DFT results

We ran PBEsol on L12 PtFe3 (space group Pm-3m, No. 221) and found that its density of electronic states g(E) within roughly 0.2 eV on either side of the Fermi level is 1.163 states/eV per atom, its avg. Fermi velocity v_F is 3.179 10⁵ m/s, its electron spin polarization in an energy window around E_F is -34.35 %, its Voigt–Reuss–Hill shear modulus is 60.53 GPa, its Hill-averaged Young's modulus is 164.2 GPa and its elastic stiffness constant C11 is 224.9 GPa.
When CuTaRuCo5 (space group Pmm2, No. 25) is calculated with MACE-MPA-0 (machine-learned potential), the formation energy per atom is 0.02 eV atom⁻¹.
We ran PBE+D3(BJ) on Pt3SSe5 (space group R3, No. 146) (-3% biaxial strain in the (0001) plane) (remark: doubtful) and found that its density of electronic states g(E) within roughly 0.2 eV on either side of the Fermi level is 0.178 states/eV per atom.
When MgCdSe2 (space group P3m1) is calculated with r²SCAN, the calculated direct gap E_g,dir is 1.763 eV.